Q: What does PET-MAD-S 1.6 (machine-learned potential) give for a (11-20)-oriented rhombohedral InSbSnS surface in R3m, #160 (film thickness 7.1 Å)?
A: The surface energy γ is 0.2 J/m^2.

Q: What does DFT-r2SCAN give for a (0 1 0)-oriented monoclinic AgBi2S3F surface in P2_1/m, #11 (film thickness 7.9 Å)?
A: The surface energy γ is 0.3 J/m^2.